Simulation summary

According to HSE06, Fe₁₇La₂ [R-3m] (+2% (0001) biaxial strain) has a DOS within ~0.4 eV of E_F of 0.445 states/eV per atom, a spin polarisation in the vicinity of the Fermi level of -42.58 % and a maximum local spin moment of 3.045 μB.

According to r2SCAN, Co₁₀CuPd [P-6m2] has a DOS within ~0.4 eV of E_F of 0.762 states/eV per atom, a spin polarisation in the vicinity of the Fermi level of -65.07 % and a maximum local spin moment of 1.973 μB.

At the r2SCAN level, ZnTi2O4 [Fd-3m] (remark: doubtful: the cells may be in different spin or electronic states, so their differences needn't come from the stated change) shows a DOS within ~0.4 eV of E_F of 0.566 states/eV per atom.

According to r2SCAN, Hf₂O₅Ti [Cmc2₁] (at 8 gigapascals) (remark: doubtful: the cell's symmetry or starting geometry may have kept it from a lower structure) has a DOS within ~0.4 eV of E_F of 0.261 states/eV per atom, a spin polarisation in the vicinity of the Fermi level of 52.47 % and a maximum local spin moment of 1.131 μB.

According to HSE06, Ag12Al5Zn [P-62m] has a DOS within ~0.4 eV of E_F of 0.180 states/eV per atom.

According to PBEsol, MgPd4O8 [R-3m] (+2.4% shear strain between [11-20] and [1-100]) (remark: doubtful: the cells may differ in a second way, such as a distortion that only some of them made, so their differences needn't come from the stated change) has a DOS within ~0.4 eV of E_F of 0.505 states/eV per atom.

According to r2SCAN, NbS₄Ta [P-3m1] (-1% (0001) biaxial strain) has a DOS within ~0.4 eV of E_F of 0.637 states/eV per atom.

At the LDA level, In₂Pt [I4/mcm] (keeping the RhIn₂ lattice) shows a DOS within ~0.4 eV of E_F of 0.447 states/eV per atom.

At the PBEsol level, Ag₆O₆Se [R-3] (-2% (11-20) biaxial strain) shows a DOS within ~0.4 eV of E_F of 0.223 states/eV per atom, an energy relative to the unstrained structure of 2.996 meV per atom and an average in-plane stress (σ_xx + σ_yy)/2 (tensile > 0) of -1.713 GPa.

At the r2SCAN level, Ta2TiGe3C6 [P3m1] shows a DOS within ~0.4 eV of E_F of 0.282 states/eV per atom, a Hill shear modulus of 89.13 GPa, an E_Hill of 230.5 GPa, a stiffness matrix element C11 of 347.4 GPa, a stiffness matrix element C12 of 111.2 GPa and a stiffness matrix element C13 of 101.5 GPa.

At the r2SCAN+rVV10 level, C₆Si₂V₃W [P3m1] (keeping the Nb₃WSi₂C₆ lattice) shows a DOS within ~0.4 eV of E_F of 0.550 states/eV per atom.

At the HSE06 level, CoPt₁₂Re₃ [P4/mmm] shows a DOS within ~0.4 eV of E_F of 0.580 states/eV per atom, a spin polarisation in the vicinity of the Fermi level of 14.18 % and a maximum local spin moment of 2.232 μB.